DFT results

DFT-r2SCAN gives tetragonal FeSn2 (iron distannide) (No. 140) a density of 8.45 g/cm³, an energy above competing phases of 124 meV/atom, a cohesive energy of 3.60 eV/atom and a states at Fermi level of 0.18 per eV per atom.

DFT-r2SCAN predicts that the (001) surface of Ga3AlN4 (Pm) has a surface energy of 1.9 J/m2.